| Compound | Symmetry | Method | Remark | E_form [eV per atom] |
|---|---|---|---|---|
| Ca7Sb3O2 | I4/mmm | DFT-PBEsol | - | -1.69 |
| Y3Ta2N5O2 | I4/mmm | DFT-PBEsol | - | -1.92 |
| CoNi5 | C2/m | optB88-vdW | doubtful: it includes the strain energy of another functional's geometry | 0.01 |
| Pb2CdBr6 | P-31m | revTPSS | doubtful: it includes the strain energy of another functional's geometry | -0.96 |
| Sc2In3YN6 | P3m1 | DFT-r2SCAN | - | -1.03 |
| BaIrPbO6 | P312 | DFT-HSE06 | doubtful: it includes the strain energy of another functional's geometry | -1.20 |
| CuGeSbSe | R3m | MACE-MPA-0 (machine-learned potential) | - | -0.11 |
| ZrScP4 | P6/mmm | WC | doubtful: it includes the strain energy of another functional's geometry | -0.51 |